Simulation summary

| crystal | symmetry | system | theory | K_0 [GPa] |
|---|---|---|---|---|
| Ti2TaRu2Rh | P-3m1 | no spin | DFT (PBE) | 216 |